Computed values

According to r2SCAN+U, Li1 O4 V2 [Imma, no. 74] has a largest local moment of 1.38 μB, a saturation magnetization of 0.50 T and an energy gain of the FM state over the most stable alternative spin configuration of 5 meV per magnetic atom.
At the r2SCAN+U level, Ce1 Cl3 F3 Mn1 [Cc, no. 9] shows a net spin moment of 0.6 μB/atom.
According to r²SCAN, Fe1 In1 Rh2 [P4/mmm, no. 123] has a largest local moment of 3.49 μB, a saturation magnetization of 0.00 T, a magnitude of the spin polarisation P at the Fermi energy of 0.00 % and an energy gain of the FM state over the most stable alternative spin configuration of -25 meV per magnetic atom.
According to r²SCAN, Ni1 Pd5 [P4/mmm, no. 123] has a largest local moment of 1.11 μB, a saturation magnetization of 0.36 T, a magnitude of the spin polarisation P at the Fermi energy of 67 % and an energy gain of the FM state over the most stable alternative spin configuration of 28 meV per magnetic atom.
At the r2SCAN+rVV10 level, C1 O4 Ti1 [Imma, no. 74] shows a formation enthalpy of -2.3 eV per atom.
At the r²SCAN level, ZnHfMoO6 [I41/amd] shows a net spin moment of 0.0 μB/atom.
According to r²SCAN, Ir1 O5 Ru2 [Pmn2₁, no. 31] (remark: the magnetic order is undecided) has a largest local moment of 0.24 μB, a saturation magnetization of 0.07 T, a magnitude of the spin polarisation P at the Fermi energy of 28 % and an energy gain of the FM state over the most stable alternative spin configuration of 0.0 meV per magnetic atom.
According to r2SCAN+U+rVV10, orthorhombic CuGeO₃ [Pmma, no. 51] has a stabilization energy of the best altermagnetic state over the best non-altermagnetic state of -4.3 meV per magnetic atom.
At the r2SCAN+rVV10 level, ordered Mg₀.₈Hg₀.₂O [C2/m, no. 12] shows a formation enthalpy of -2.5 eV per atom.
At the r²SCAN level, the (100) surface plane of Al3 Ir3 Mn2 [P4/mmm, no. 123] shows a surface energy σ of 2.0 J/m^2.
At the r2SCAN+rVV10 level, Br1 Se2 [Pnma, no. 62] shows a formation enthalpy of 0.0 eV per atom.
At the r²SCAN level, Be2AlF7 [R-3] shows a V/N of 13 Å^3/atom.